Computed values

Co2Cu3 in R-3m, ε_biax = -1.5% in the (0001) plane; PBEsol; lattice constant a: 2.433 Å; cell length c: 31.38 Å; density: 9.553 g/cc; average nearest-neighbour interatomic distance: 2.433 Å; shortest Cu–neighbor distance in the first coordination shell: 2.433 Å; longest Cu–neighbour distance in the first coordination sphere: 2.540 Å
TlPbI2Br in P4/mmm, at 6 gigapascals; PBEsol; lattice constant a: 5.815 Å; cell length c: 5.421 Å; density: 6.752 g/cc; average nearest-neighbour interatomic distance: 3.042 Å; shortest I–neighbor distance in the first coordination shell: 2.907 Å; longest I–neighbour distance in the first coordination sphere: 2.907 Å
K2SeBr6 in Fm-3m, at 2 GPa; r2SCAN; lattice constant a: 10.16 Å; density: 4.025 g/cc; average nearest-neighbour interatomic distance: 2.784 Å; shortest Se–neighbor distance in the first coordination shell: 2.552 Å; longest Se–neighbour distance in the first coordination sphere: 2.552 Å; change in cell volume: -8.870 % [measured: K2SeBr6 (K2PtCl6 type (J1_1), Fm-3m) at ambient pressure: a = 10.38 Å]
In2CS in P3m1; PBEsol; lattice constant a: 3.790 Å; cell length c: 6.622 Å; density: 5.517 g/cc; average nearest-neighbour interatomic distance: 2.269 Å; shortest S–neighbor distance in the first coordination shell: 2.547 Å; longest S–neighbour distance in the first coordination sphere: 2.747 Å
Ba2ZrTiO6 in P4mm; PBE; lattice constant a: 5.797 Å; cell length c: 4.235 Å; density: 5.946 g/cc; average nearest-neighbour interatomic distance: 2.153 Å
ZnSiO3 (zinc metasilicate) in R32, ε_biax = +2% in the (0001) plane; PBE; lattice constant a: 5.070 Å; cell length c: 12.78 Å; density: 4.955 g/cc; average nearest-neighbour interatomic distance: 1.869 Å; shortest Si–neighbor distance in the first coordination shell: 1.818 Å; longest Si–neighbour distance in the first coordination sphere: 1.872 Å [measured: unstrained ZnSiO3 (amorphous): density 3.86 g/cm³ (glass)]
HfZr3Se8 in P4/mmm, at 5 gigapascals; PBEsol; lattice constant a: 4.524 Å; cell length c: 12.79 Å; density: 6.873 g/cc; average nearest-neighbour interatomic distance: 2.767 Å; average Se-site bond length (4 nearest neighbors): 2.770 Å
Li2La2Ti3S10 in I4/mmm, at 4 gigapascals; PBEsol; lattice constant a: 4.697 Å; cell length c: 27.62 Å; density: 4.119 g/cc; average nearest-neighbour interatomic distance: 2.383 Å; mean distance between the S site and its first-shell neighbors: 2.345 Å
In4PAs2Sb in Pm, +1.5% biaxial strain in the (001) plane; PBEsol; lattice constant a: 7.641 Å; unit-cell parameter b: 4.406 Å; cell length c: 7.491 Å; density: 5.334 g/cc; average nearest-neighbour interatomic distance: 2.634 Å; shortest P–neighbor distance in the first coordination shell: 2.560 Å
CuGaSSe in P3m1, -1.5% uniaxial strain parallel to [0001]; PBEsol; lattice constant a: 3.870 Å; cell length c: 6.208 Å; density: 5.037 g/cc; average nearest-neighbour interatomic distance: 2.291 Å; shortest Se–neighbor distance in the first coordination shell: 2.334 Å; longest Se–neighbour distance in the first coordination sphere: 2.339 Å
NbWTe4, 2D sheet; PBE; lattice constant a: 3.604 Å; unit-cell parameter b: 6.246 Å; average nearest-neighbour interatomic distance: 2.757 Å; distance between the outermost atomic planes: 3.835 Å; shortest Te–neighbor distance in the first coordination shell: 2.736 Å; longest Te–neighbour distance in the first coordination sphere: 2.829 Å
SrLa2Sn3O9 in P-3m1, at 2.5 GPa; PBEsol; lattice constant a: 5.836 Å; cell length c: 7.166 Å; density: 6.799 g/cc; average nearest-neighbour interatomic distance: 2.193 Å; shortest O–neighbor distance in the first coordination shell: 2.034 Å; longest O–neighbour distance in the first coordination sphere: 2.096 Å